Simulation summary

bare Rh(111), O atom (bonded to 3 Rh of the surface) of reacted N2O (split into N2 (on Rh) and O (on Rh)), coverage 1.01 per nm² by r2SCAN+rVV10 (remark: other products may be lower) → distance from O to the nearest surface Rh atom 1.97 Å, maximum O–Rh bond distance to the substrate 1.99 Å, Δz above the uppermost heavy atom of the adsorbate-free surface 1.3 Å